When monoclinic GaAlO3 (C2/m) (temperature: 300) is calculated with HSE06, the BTE-predicted c-direction phonon thermal conductivity κ_ph at 300 K in HSE06 is 22.52 W m⁻¹ K⁻¹.
When Y5V2O12 (P-1) is calculated with r²SCAN+U, an upper bound, the energy gain from the polar distortion is 0.0 meV/atom and the polarization switching barrier is 0.0 meV/atom.
We ran HSE06 on CuIn2AsTe2 (I-4m2) and found that its calculated energy gap is 0.63 eV.
We ran r²SCAN, from the Fermi surface on GaAl2C (gallium aluminum carbide) (P3m1) and found that its mean free-carrier plasma frequency ω_pl is 5.44 eV.